First-principles data

Formula; Space group; System; Theory; Remark; Enthalpy of formation [eV atom⁻¹]
ScB3N4; Imm2; -; PBE; doubtful: it includes the strain energy of another functional's geometry; -0.6
CuAuSn; I4/mmm; -; PBE; -; -0.1
In2HfTaSi2; P-3m1; -; SevenNet-0 (machine-learned potential); -; 0.2
W2IrCu; Pmm2; -; PBEsol; doubtful: it includes the strain energy of another functional's geometry; 0.0
Sn4Se5Te3; Cm; -; PBE+D3(BJ); -; -0.1
HfTiSi2O8; I-4m2; -; WC; -; -3.2
HfReSe4; P2/m; -; PET-OMAD-S (machine-learned potential); doubtful: it includes the strain energy of another functional's geometry; -0.7
In5Sb4Bi; I-4m2; -; PBE; -; -0.1
WTiO4; Cmmm; -; PBEsol; doubtful: it includes the strain energy of another functional's geometry; -2.5
AuLi3; P4/mmm; -; rSCAN; doubtful: it includes the strain energy of another functional's geometry; 0.0
Mg2Zn2SSeTe2; P4mm; -; rev-vdW-DF2; -; -0.7
MoSiC2; P3m1; ordering with P3m1 symmetry, 38% of pairs unlike; PET-MAD-S 1.6 (machine-learned potential); -; 0.2
Sn5C4Ge; R3m; -; r2SCAN+rVV10; -; 0.7
Hf3InN4; Pm-3m; -; LDA; -; -1.5
HfTi2NbN4; P2/m; -; AM05; -; -1.9
CrB4; Pnnm; -; MACE-MPA-0 (machine-learned potential); -; -0.3
In2GaSbAs2; Imm2; -; PBE; -; -0.2
Li2PdCrO4; C2/m; -; PBE+U; -; -1.8
VMoN2; P-6m2; -; LDA; doubtful: it includes the strain energy of another functional's geometry; -1.0
TiAlN2; P-4m2; -; PBE; -; -1.2
YScIn2N4; Cm; -; LDA; -; -1.1
BaCoSnTe4; I-4; -; PBE; -; -0.4
HfZrMoN3; P3m1; -; r²SCAN; -; -1.4
PbSiCSn; R3m; -; rVV10; -; 0.2
Zn2SSe; P-4m2; -; PBE; -; -0.7
TiMoN2; Cc; -; r²SCAN; doubtful: it includes the strain energy of another functional's geometry; -1.1
InGa2AlP4; Cm; -; r²SCAN; -; -0.5
TiWC; P3m1; -; RPBE; doubtful: it includes the strain energy of another functional's geometry; -0.5
cobalt tantalate (CoTa2O6); C2/m; -; PBEsol; -; -2.3
WAl3N4; P2/m; -; PET-OMat-S (machine-learned potential); -; -0.7
AgCuPdSn; F-43m; -; PBEsol; -; -0.2
iron dioxide (FeO2); Fd-3m; -; vdW-DF2; -; -1.4